DFT (r2SCAN) predicts that Pb3Ru3O10 in Imm2 has a volume of 12.9 Å³ per atom.